Computed values

Calculations on Gd on C's site in Si2CN4 (Aea2) with r2SCAN meta-GGA yield a distance between Gd and its nearest neighbor N in the 0 charge state of 2.06 angstrom, an off-centre displacement of the Gd atom at charge 0 of 1.78 angstrom, a distance between Gd and its nearest neighbor N in the -1 charge state of 2.04 angstrom and an off-centre displacement of the Gd atom at charge -1 of 1.88 angstrom. Calculations on the recoil ejection of O from the surface of fluorinated monoclinic HfO2(-111) surface with 18.3 F atoms per nm² (one run with a 14.48 eV kick on the O atom 1.84 Å under the highest atom, 3-fold O-Hf bonded to the surface, 50° from the outward normal at a random open azimuth, 1.31 nm² surface cell at 0 K) with r²SCAN molecular dynamics yield an atomic-sphere-projected spin magnetic moment of the oxygen at 70.88 fs into the trajectory of 1.57 Bohr magnetons and an atomic-sphere-projected spin magnetic moment of the oxygen at 85.28 fs into the trajectory of 1.57 Bohr magnetons. With r²SCAN+rVV10, we obtain for the band of the N-C stretch of CH3 bonded to N (mixed with the C-C stretch of CH3 bonded to C; one mode per cell) at the reacting site after the step (O)2Hf(NEtMe)2* + H2O → (O)2Hf(NEtMe)(OH)* + HNEtMe (earlier: Hf(NEtMe)4 binds at O-H and loses NEtMe as HNEtMe, then the grafted group loses NEtMe as HNEtMe to another O-H) on amorphous SiO2 surface with 4.1 OH groups per nm² (1.5 nm² surface cell) (remark: one small patch, and a learned potential made the glass; the product may have lower forms) a mean length of the bonds involved in the stretch of 1.456 angstrom, a Cartesian force constant of the bonded pair projected onto the bond axis of 19.5 eV/Å² and a share of the assigned vibration in the band of 28 %. With rev-vdW-DF2, we obtain for an ordered monolayer of the carboxylic acid C8H8O2 (R-COOH → RCOO* + H*, R = benzyl, H* on a surface anion) on bare α-Al2O3(0001) (2.56 molecules per nm², 1 per cell) (remark: this kind of calculation missed its lab check) a SAM thickness (uncoated surface's top atom to molecules' top atom, H atoms excluded) of 4.3 angstrom. Calculations on S replacing Al at the θ-CuAl2(001)/WC-type TaN(0001) coincidence interface (Al-terminated CuAl2, Ta-terminated TaN) (1.08 nm² of interface per solute atom, surface cell ratio 3:15, relative rotation 15°, residual TaN strain 0.1% / -3.7%) with r2SCAN meta-GGA (remark: not checked against measurements; an idealized interface, with no sites tried inside the TaN; the host has moments that may be an artifact; the conductor would break within itself first; the fracture surfaces are metastable) yield a ΔEFS of a substitutional solute, bulk CuAl2 site to CuAl2 fracture surface (negative if bound) of -2.91 eV. Calculations on C2/m β-Ga2O3 with 8.33% V-for-Ga substitution (3.2×10²¹ dopants per cm³) (neutral dopant in a periodic supercell, site coordinated by 6 O, undoped r2SCAN lattice parameters, without SOC) with LAK on r²SCAN geometries (remark: not checked against measurements) yield a calculated centre of gravity of the lowest majority-spin impurity band in the gap above the valence-band edge of 1.98 eV, a calculated bottom of the lowest-lying majority-spin impurity band within the bandgap, relative to the VBM of 1.91 eV, a calculated top of the lowest impurity band in the majority-spin channel in the band gap, measured from the valence band maximum of 2.03 eV, an occupation of the lowest in-gap majority-spin impurity band of 100 %, a PDOS weight on V of the lowest majority-spin in-gap impurity state of 87 % and a share of the lowest majority-spin impurity band in the gap residing on V's neighboring atoms of 7 %. With rev-vdW-DF2//r²SCAN+rVV10, we obtain for the removal of one surface atom as WF4(g) on W(100) + 10.0 F/nm² (adsorbed on the bare surface) (0.80 nm² supercell) (remark: not checked against measurements; an upper bound; r2SCAN+rVV10's magnetism here may be an artefact) a lowest removal energy found among the sites, with any ligands supplied by the surface of 7.25 eV. Calculations on the etch step *Ta + *OH + HI(g) → *Ta-I + H2O(g) (HI turning OH into H2O) on amorphous Ta2O5 surface with a coverage of 4.7 OH/nm² (r(Ta–O) 1.86, 1.90, 1.93, 1.97, 2.16 and 2.17 Å in the initial state, 1.27 nm² cell) with r²SCAN+rVV10 (remark: one patch of a glass that a learned potential made; the saddle covers only a later part of the step; the surface is metastable, as it has a lower form) yield a zero-point correction to the activation barrier (from the start of the path) of 0.01 eV and a zero-point energy correction to the TS energy with respect to the isolated reactants of 0.17 eV.